First-principles data

phosphorus in place of an copper atom in amorphous Cu50Zr50, mean over sites by RPBE on r2SCAN geometries (remark: not checked against measurements; a learned potential made the glass; only 1 site gave a value; sites were chosen for an easy hop of the host's atom) → attractive interaction energy with a neighbouring Cu vacancy (negative if repulsive) -0.05 eV, migration barrier into a neighboring Cu vacancy 0.41 eV
gallium in place of an copper atom in amorphous Cu50Ta50, mean over sites by PBEsol on r2SCAN geometries (remark: not checked against measurements; a learned potential made the glass; only 2 sites gave a value; sites were chosen for an easy hop of the host's atom) → attractive interaction energy with a neighbouring Cu vacancy (negative if repulsive) 0.17 eV, migration barrier into a neighboring Cu vacancy 0.63 eV